Simulation summary

crystal; system; functional; d(Ir–O), mean over bonds between added atoms and substrate [angstrom]
fcc Ir(111) with a single O adatom per supercell; surface cell area 102 Å²; r2SCAN meta-GGA; 2.04